First-principles data

According to r2SCAN meta-GGA, InAu₄Ag₅ [C2/m] has a formation energy per atom of -0.1 eV/atom. At the r2SCAN meta-GGA level, Zr₂Hf₃Si₄ [P2₁/c] shows a formation energy per atom of -0.9 eV/atom. At the r2SCAN meta-GGA level, Co₂Y₃B₂N₃ [I4/mmm] shows a formation energy per atom of -1.3 eV/atom. At the r²SCAN+rVV10 level, Ga₂NaI₈ [C2/m] shows a formation energy per atom of -0.6 eV/atom. At the r2SCAN meta-GGA level, CuCrTiS4 [P2] shows a formation energy per atom of -1.1 eV/atom. At the r2SCAN meta-GGA level, InMgYLa [F4̄3m] shows a formation energy per atom of -0.4 eV/atom. According to r²SCAN+rVV10, As₂S₃ [C2/m] has a formation energy per atom of -0.1 eV/atom. Experiment gives As2S3 (amorphous) a formation enthalpy of -66.9 kJ/mol (298.15 K). At the r2SCAN meta-GGA level, Ca2Ag3InGa4 [P-4m2] shows a formation energy per atom of -0.3 eV/atom. At the r2SCAN meta-GGA level, PdK₂CsF₅ [P4/mbm] shows a formation energy per atom of -2.5 eV/atom. According to r²SCAN+rVV10, Pu₂AgTlBr₈ [P2/m] has a formation energy per atom of -1.5 eV/atom. At the r²SCAN+U+rVV10 level, ludlockite Fe₄PbAs₁₀O₂₂ shows a formation energy per atom of -1.5 eV/atom. At the r²SCAN+U level, CrCd₂NaF₈ [Cmmm] shows a formation energy per atom of -2.8 eV/atom.